Computed values

Q: What does DFT-HSE06 give for NaTa3O8 (P21/c)?
A: The computed band gap is 5.19 eV.